formula & symmetry & method & K_0 [GPa] \\
\hline
GaAlS3 & Cmc21 & rVV10 & 45 \\
Mo₂WTaGe₄Si₄ & #44 & PET-OMAD-S (machine-learned potential) & 183 \\